At the DFT-r2SCAN level, substitutional Co on the Ge site at the 90° Shockley partial dislocation in cubic germanium in Fd-3m (Burgers vector 1/6⟨112⟩, line along ⟨110⟩, glide plane (111), core structure: glide set, with the double-period reconstruction, one defect per 16.1 Å of line) shows a distance from Co to its nearest atom (in the bulk, charge -2) of 2.32 Å, a Löwdin charge of Co (in the bulk, charge -2) of 0.74 e and a Hirshfeld moment of Co (in the bulk, charge -2) of 1.98 μB. At the DFT-r2SCAN level, an extra Co atom in amorphous Si3N4 (charge +2, mean over cells' lowest sites) (remark: this method missed its lab check; a learned potential made the glass; the guest binds to a flaw of the glass in some cells) shows a distance from Co to its nearest atom of 1.97 Å. According to RPBE, Co solute substituting for Ni at the edge dislocation with Burgers vector 1/2⟨110⟩ in cubic nickel in Fm-3m (Burgers vector 1/2⟨110⟩, line along ⟨112⟩, glide plane (111), one defect per 8.7 Å of line) has a distance from Co to its nearest atom (at the core) of 2.43 Å, a Löwdin charge of Co (at the core) of 0.30 e, a Hirshfeld moment of Co (at the core) of 1.86 μB, a distance of its best site from the core's centre of 1.2 Å and an excess Voronoi volume of its best site in the clean core of 5.1 %. At the DFT-PBEsol level, Co substituting for Ti at an ⟨a⟩-type edge dislocation on the prismatic plane in hexagonal titanium in P63/mmc (Burgers vector 1/3⟨11-20⟩, line along [0001], glide plane (1-100), one defect per 9.2 Å of line) shows a distance from Co to its nearest atom (in the bulk) of 2.42 Å and a Löwdin charge of Co (in the bulk) of 0.20 e. At the DFT-r2SCAN level, interstitial Co in amorphous InGaZnO4 (charge +2, mean over cells' lowest sites) (remark: this method missed its lab check; a learned potential made the glass) shows a distance from Co to its nearest atom of 1.93 Å. According to DFT-r2SCAN, Co on Si's site at the Frank partial of interstitial type in Si in Fd-3m (Burgers vector 1/3⟨111⟩, line along ⟨110⟩, fault plane (111), core structure: 5/7 ring, with every atom fourfold, one defect per 15.4 Å of line) has a distance from Co to its nearest atom (in the bulk, charge -1) of 2.25 Å, a Löwdin charge of Co (in the bulk, charge -1) of 0.56 e and a Hirshfeld moment of Co (in the bulk, charge -1) of 1.36 μB. At the DFT-r2SCAN level, interstitial Co in amorphous Al2O3 (charge +2, mean over cells' lowest sites) (remark: this method missed its lab check; a learned potential made the glass) shows a distance from Co to its nearest atom of 1.94 Å. According to DFT-r2SCAN, interstitial Co in amorphous HfO2 (charge +2, mean over cells' lowest sites) (remark: this method missed its lab check; a learned potential made the glass) has a distance from Co to its nearest atom of 1.93 Å. At the DFT-r2SCAN level, an extra Co atom in organosilicate glass (SiCOH) with one methyl group to each Si (charge +1, mean over cells' lowest sites) (remark: this method missed its lab check; the glass is a bond-switching model) shows a distance from Co to its nearest atom of 1.94 Å. According to DFT-PBEsol, Co solute substituting for W at the edge dislocation with Burgers vector 1/2⟨111⟩ in cubic wolfram in Im-3m (Burgers vector 1/2⟨111⟩, line along ⟨112⟩, glide plane (110), one defect per 7.7 Å of line) has a distance from Co to its nearest atom (in the bulk) of 2.72 Å, a Löwdin charge of Co (in the bulk) of 0.50 e and a Hirshfeld moment of Co (in the bulk) of 1.40 μB. At the DFT-r2SCAN level, an interstitial Co atom in porous organosilicate glass (SiCOH) with two methyls per three Si atoms (charge 0, mean over cells' lowest sites) (remark: this method missed its lab check; the glass is a bond-switching model) shows a distance from Co to its nearest atom of 1.54 Å. According to DFT-r2SCAN, one Co atom dissolved in the fluorosilicate dielectric (SiOF) with 7% F (charge 0, mean over cells' lowest sites) (remark: this method missed its lab check; the glass is a bond-switching model) has a distance from Co to its nearest atom of 1.81 Å. According to DFT-r2SCAN, Co_i in a-SiN:H ([H] = 20 at.%) (charge 0, mean over cells' lowest sites) (remark: this method missed its lab check; the glass is a bond-switching model) has a distance from Co to its nearest atom of 1.55 Å. According to DFT-r2SCAN, interstitial Co in a-SiCN:H with 39 at.% H (charge +2, mean over cells' lowest sites) (remark: this method missed its lab check; the glass is a bond-switching model) has a distance from Co to its nearest atom of 1.82 Å. At the DFT-r2SCAN level, Co substituting for Al at the (111) superlattice intrinsic stacking fault (SISF) in cubic scandium trialuminide in Pm-3m (with a shift of 1/3[-1-12]) shows a distance from Co to its nearest atom (on the site nearest the fault plane) of 2.691 Å, a Bader charge of Co (far from the fault) of -0.96 e, a distance from Co to its nearest atom (far from the fault) of 2.772 Å and a relaxation volume (far from the fault) of -5.0 Å³.